[DFT-LDA] K2VBr3F (Immm) (remark: not the ground state): electronic density of states near the Fermi level (within about 0.2 eV) = 0.336 states/eV per atom, spin polarization P close to the Fermi level = 100 %, largest on-site spin moment = 3.041 μ_B
[DFT (PBEsol)] Mg4RhPd (P4/mmm): electronic density of states near the Fermi level (within about 0.2 eV) = 0.353 states/eV per atom, polycrystalline shear modulus in the Voigt-Reuss-Hill approximation = 37.74 GPa, VRH-averaged elastic modulus E = 95.25 GPa, stiffness matrix element C11 = 116.7 GPa, stiffness matrix element C12 = 69.29 GPa, stiffness matrix element C13 = 53.18 GPa
[DFT (PBEsol)] BaCaMgAu2 (I-4m2): electronic density of states near the Fermi level (within about 0.2 eV) = 0.631 states/eV per atom, polycrystalline shear modulus in the Voigt-Reuss-Hill approximation = 12.32 GPa, VRH-averaged elastic modulus E = 33.85 GPa, stiffness matrix element C11 = 54.98 GPa, stiffness matrix element C12 = 38.67 GPa, stiffness matrix element C13 = 36.26 GPa
[PBEsol+SOC] HfNbSi2C4 (P3m1), (0001) biaxial strain, ε_∥ = -2.25%, ε_⊥ = 0: electronic density of states near the Fermi level (within about 0.2 eV) = 0.378 states/eV per atom